Computed values

According to r²SCAN+rVV10, a slab model of the orthorhombic Pca21 Hf₀.₅Zr₀.₅O₂ (111) surface (free-standing, 6 cation layers) (polar axis c, Hf and Zr in alternate planes, with 1 × (OH⁻ added on the positive face and H⁺ added on the negative face), doped with 2 Gd for Hf and 1 O vacancy per 45 Å² cell, dopants in the middle layers) (remark: not checked against measurements; the doped film is only metastable) has a doping reaction energy (reactant: bixbyite Gd₂O₃, by-product: monoclinic HfO₂) of 0.241 eV per Gd.

At the r²SCAN+rVV10 level, a slab model of the orthorhombic Pca21 ZrO₂ (001) surface (free-standing, 6 cation layers) (polar axis c, 1×2 cell, with 2 × (OH⁻ added on the positive face and H⁺ added on the negative face), doped with 2 Gd for Zr and 1 O vacancy per 53 Å² cell, dopants in the middle layers) (remark: not checked against measurements; the doped film is only metastable; includes a rearrangement of a face) shows a doping reaction energy (reactant: bixbyite Gd₂O₃, by-product: monoclinic ZrO₂) of -0.081 eV per Gd.